First-principles data

* the reaction TaI2* → TaI* + I* on Al-terminated Al3Ta(110) precovered with 17.2 Al per nm², 1.4 nm² cell: optB88-vdW//rev-vdW-DF2 (remark: the same calculation in rev-vdW-DF2 missed its lab check on clean surfaces' barriers; the surface itself rearranges; an adsorbed state may be short-lived; the products may have a lower form, or attract; the top lies below the separated reactants or products) reverse activation barrier from the separately adsorbed products -0.05 eV
* reaction H2* + Cl* → HCl* + H* on Al-terminated Al3Ti(110) precovered with 11.4 Cl per nm², slab area 1.4 × 10⁻¹⁴ cm² per cell: RPBE//rev-vdW-DF2 (remark: the surface itself rearranges; the layer rearranges into a lower form than its reference; an adsorbed state may be short-lived; the layer has a lower arrangement that the search missed; the barrier may be far too high, as the path may not begin at the reactant's lowest pose; the layer rearranges into a higher form than its reference, and a lower one may exist; may include a further rebuilding of the surface; a lower path, on which other bonds change too, may exist; a lower path may have been missed) reverse activation barrier from the separately adsorbed products 2.91 eV
* H2* dissociation to 2 H* on RhAl(110) (Al/Rh termination, 3.0 N(CH3)2/nm² precoverage), slab area 1.01 × 10⁻¹⁴ cm² per cell: RPBE//rev-vdW-DF2 reverse activation barrier from the separately adsorbed products 0.58 eV, energy of the transition state relative to the gas-phase reactant -0.13 eV, energy of the transition state less that on the clean surface, both relative to the gas 0.15 eV
* the reaction SiH2Cl2* → SiH2Cl* + Cl* on Ni/Si-terminated NiSi(111) precovered with 1.9 (Cp) per nm², 1.54 nm² cell: optB88-vdW//rev-vdW-DF2 (remark: the same calculation in rev-vdW-DF2 missed its lab check on clean surfaces' barriers; getting through the layer probably has a higher barrier; only an estimate, as no saddle converged) reverse activation barrier from the separately adsorbed products 1.68 eV, energy of the transition state relative to the gas-phase reactant -0.40 eV
* splitting of adsorbed H2 into 2 adsorbed hydrogen atoms on the molybdenum (321) surface carrying 1.8 C6H6 species per square nanometer, slab area 1.67 × 10⁻¹⁴ cm² per cell: optB88-vdW//rev-vdW-DF2 (remark: the same calculation in rev-vdW-DF2 missed its lab check on clean surfaces' barriers) reverse activation barrier from the separately adsorbed products 1.25 eV, energy of the transition state relative to the gas-phase reactant -0.24 eV
* reaction Mo(C6H6)* → Mo(cyclo[CCHCHCHCHCH])* + H* on Si-terminated Mo3Si(110) precovered with 17.7 Si per nm², slab area 1.35 × 10⁻¹⁴ cm² per cell: optB88-vdW//rev-vdW-DF2 (remark: the same calculation in rev-vdW-DF2 missed its lab check on clean surfaces' barriers; the surface itself rearranges; the layer rearranges into a lower form than its reference; the barrier may be far too high, as the path may not begin at the reactant's lowest pose; the search may have missed a lower arrangement of the layer; the barrier may be too low, as DFT didn't follow the whole path) reverse activation barrier from the separately adsorbed products 1.61 eV
* the reaction HI* → H* + I* on Rh(111) precovered with 7.0 Cl per nm², 1.01 nm² cell: RPBE//rev-vdW-DF2 reverse activation barrier from the separately adsorbed products 1.11 eV
* dissociation of adsorbed SiH2Cl2 into SiHCl2* and H* on the Ru/Si-terminated (110) surface of CsCl-type RuSi at a Cl precoverage of 7.2 nm⁻², slab area 0.97 × 10⁻¹⁴ cm² per cell: rev-vdW-DF2 (remark: this method missed its lab check on clean surfaces' barriers; the layer rearranges into a higher form than its reference, and a lower one may exist; an adsorbed state may be short-lived; the surface itself rearranges) reverse activation barrier from the separately adsorbed products 0.34 eV
* reaction Ru(Me-amd)2(CO)2* → Ru(Me-amd)(CO)2* + Me-amd* on Ru(10-15) precovered with 17.7 Si per nm², 1.69 nm² cell, Me-amd: N,N'-dimethylacetamidinate: rev-vdW-DF2 (remark: this method missed its lab check on clean surfaces' barriers; the surface itself rearranges; the layer rearranges into a lower form than its reference; the layer is metastable; DFT didn't follow the whole path) reverse activation barrier from the separately adsorbed products 3.01 eV
* reaction SiHCl3* → SiHCl2* + Cl* on Si-terminated TaSi2(10-12) precovered with 7.9 CH3 per nm², slab area 1.53 × 10⁻¹⁴ cm² per cell: r2SCAN+rVV10//rev-vdW-DF2 (remark: the same calculation in rev-vdW-DF2 missed its lab check on clean surfaces' barriers; the surface itself rearranges; the layer rearranges into a higher form than its reference, and a lower one may exist; an adsorbed state may be short-lived; the layer has a lower arrangement that the search missed; the barrier may be too high, as the path starts above the reactants' lowest state; the barrier may be too low, as DFT didn't follow the whole path) reverse activation barrier from the separately adsorbed products 2.44 eV
* reaction SiH3CH3* → CH3* + SiH3* on Si-terminated PtSi(011) (axes b < a < c) precovered with 17.7 Pt per nm², slab area 1.58 × 10⁻¹⁴ cm² per cell: RPBE//rev-vdW-DF2 (remark: a bond is so stretched that an adsorbate may be little more than its pieces; only an estimate, as no saddle converged) reverse activation barrier from the separately adsorbed products 1.99 eV
* the reaction CH4* → CH3* + H* on Co/Si-terminated CoSi(100) precovered with 6.8 CH3 per nm², 1.17 nm² cell: rev-vdW-DF2 (remark: this method missed its lab check on clean surfaces' barriers; the layer rearranges into a higher form than its reference, and a lower one may exist) reverse activation barrier from the separately adsorbed products 0.20 eV
* SiH3CH3* → CH3* + SiH3* on F-precovered, Si-terminated NbSi2(10-12) (16.3 F/nm²), slab area 1.53 × 10⁻¹⁴ cm² per cell: r2SCAN+rVV10//rev-vdW-DF2 (remark: the same calculation in rev-vdW-DF2 missed its lab check on clean surfaces' barriers; the surface itself rearranges; the layer rearranges into a higher form than its reference, and a lower one may exist; the layer has a lower arrangement that the search missed; may include a further rebuilding of the surface; a lower path, on which other bonds change too, may exist) reverse activation barrier from the separately adsorbed products 4.37 eV
* reaction SiH3CH3* → SiH2CH3* + H* on Si-terminated NiSi2(111) precovered with 1.7 PF3 per nm², slab area 1.15 × 10⁻¹⁴ cm² per cell: optB88-vdW//rev-vdW-DF2 (remark: the same calculation in rev-vdW-DF2 missed its lab check on clean surfaces' barriers; an adsorbed state may be short-lived) reverse activation barrier from the separately adsorbed products 1.69 eV
* reaction SiCl* → Cl* + Si* on Si-terminated tetragonal WSi2(112) precovered with 12.1 O per nm², slab area 1.24 × 10⁻¹⁴ cm² per cell: optB88-vdW//rev-vdW-DF2 (remark: the same calculation in rev-vdW-DF2 missed its lab check on clean surfaces' barriers; the surface itself rearranges; the layer rearranges into a higher form than its reference, and a lower one may exist; the barrier may be far too high, as the path may not begin at the reactant's lowest pose; the saddle has no imaginary mode on a rigid slab; may include a further rebuilding of the surface; the products may have a lower form, or attract) reverse activation barrier from the separately adsorbed products 0.77 eV
* Ir(CH2CHCH2)(ads) → Ir(CH2CHCH)(ads) + H(ads) on Si-terminated IrSi(011), axes b < a < c, at an Si precoverage of 15.3 nm⁻², slab area 1.57 × 10⁻¹⁴ cm² per cell: r2SCAN+rVV10//rev-vdW-DF2 (remark: the same calculation in rev-vdW-DF2 missed its lab check on clean surfaces' barriers; the surface itself rearranges; the layer is metastable) reverse activation barrier from the separately adsorbed products 2.24 eV